Calculated properties

AM05 run on tetragonal Cr5Ir (P4/mmm, no. 123), -3% equibiaxial strain in (001) finished: DOS near EF (about ±0.2 eV) = 1.061 states/eV per atom, maximum local spin moment = 0.001 μB
r²SCAN+rVV10 run on orthorhombic ReMoSe4 (Cmm2, no. 35) finished: DOS near EF (about ±0.2 eV) = 0.458 states/eV per atom
DFT (PBEsol) run on tetragonal Sc2FeAlC (P4/mmm, no. 123), at p = 12 GPa finished: DOS near EF (about ±0.2 eV) = 0.511 states/eV per atom
optB88-vdW run on tetragonal Au2CuTiTe4 (I-42m, no. 121) finished: DOS near EF (about ±0.2 eV) = 0.704 states/eV per atom
MS-B86bl run on MnCo2Pb (Fm-3m), +1.5% uniaxial strain along [001], other dimensions held finished: DOS near EF (about ±0.2 eV) = 0.618 states/eV per atom, mean Fermi velocity ⟨vF⟩ = 3.968 10⁵ m/s, spin polarization near the Fermi level = -4.38 %, maximum local spin moment = 3.528 μB, E(ε) − E(0) = 1.725 meV atom⁻¹, uniaxial stress (tension positive) = 2.872 GPa
HSE06 hybrid DFT run on orthorhombic Al3PAs2 (Immm, no. 71) finished: DOS near EF (about ±0.2 eV) = 0.269 states/eV per atom
HSE06 hybrid DFT run on hexagonal Cr2MoVN4 (P-6m2, no. 187) finished: DOS near EF (about ±0.2 eV) = 0.330 states/eV per atom
OFR2 run on orthorhombic NbW3Mo (Fmm2, no. 42), +3% strain applied along the [010] axis finished: DOS near EF (about ±0.2 eV) = 0.458 states/eV per atom